{"formula": "CaSi2", "sg": "R-3m", "case": "antisite disorder, long-range order parameter 0.75, where 1 is ordered and 0 random", "xc": "DFT (PBEsol)", "remark": "the lattice partly rebuilt itself on relaxing", "root mean square deviation (RMSD) of atomic positions from the lattice sites [Å]": 0.70, "largest principal strain against the equal-volume perfect lattice in any cell, good to 2 points [%]": 2.6}
{"formula": "TiSi2", "sg": "Fddd", "case": "F randomly substituted for Si, defect-to-lattice-site ratio 11.9:100, corresponding to 18% of the silicon positions", "xc": "DFT (PBEsol)", "remark": "the lattice partly rebuilt itself on relaxing", "root mean square deviation (RMSD) of atomic positions from the lattice sites [Å]": 0.40, "largest principal strain against the equal-volume perfect lattice in any cell, good to 2 points [%]": 1.7}
{"formula": "CoSi2", "sg": "Fm-3m", "case": "Sn randomly substituted for Si, defect-to-lattice-site ratio 12.1:100, corresponding to 18% of the silicon positions", "xc": "DFT (PBEsol)", "root mean square deviation (RMSD) of atomic positions from the lattice sites [Å]": 0.17, "largest principal strain against the equal-volume perfect lattice in any cell, good to 2 points [%]": 0.7}
{"formula": "PtAl2", "sg": "Fm-3m", "case": "randomly placed Pt vacancies, 5.8 per 100 lattice sites, or 17% of the Pt sites", "xc": "DFT (PBEsol)", "root mean square deviation (RMSD) of atomic positions from the lattice sites [Å]": 0.10, "largest principal strain against the equal-volume perfect lattice in any cell, good to 2 points [%]": 0.8}
{"formula": "RhSi", "sg": "Pnma", "case": "Rh randomly substituted for Si, defect-to-lattice-site ratio 12.0:100, corresponding to 24% of the silicon positions", "xc": "DFT (PBEsol)", "remark": "the lattice partly rebuilt itself on relaxing; a cell changed shape, which a film might not allow; not fully relaxed", "root mean square deviation (RMSD) of atomic positions from the lattice sites [Å]": 0.50, "largest principal strain against the equal-volume perfect lattice in any cell, good to 2 points [%]": 10.2}
{"formula": "ScAl3", "sg": "Pm-3m", "case": "Ag randomly substituted for Al, defect-to-lattice-site ratio 5.8:100, corresponding to 8% of the aluminum positions", "xc": "DFT (PBEsol)", "root mean square deviation (RMSD) of atomic positions from the lattice sites [Å]": 0.04, "largest principal strain against the equal-volume perfect lattice in any cell, good to 2 points [%]": 0.1}
{"formula": "Mo", "sg": "Im-3m", "case": "randomly placed Zn atoms on Mo sites, 12.0 per 100 lattice sites", "xc": "DFT (PBEsol)", "root mean square deviation (RMSD) of atomic positions from the lattice sites [Å]": 0.05, "largest principal strain against the equal-volume perfect lattice in any cell, good to 2 points [%]": 0.3}
{"formula": "NiSi2", "sg": "Fm-3m", "case": "Cu randomly substituted for Si, defect-to-lattice-site ratio 5.8:100, corresponding to 9% of the silicon positions", "xc": "DFT (PBEsol)", "root mean square deviation (RMSD) of atomic positions from the lattice sites [Å]": 0.08, "largest principal strain against the equal-volume perfect lattice in any cell, good to 2 points [%]": 0.5}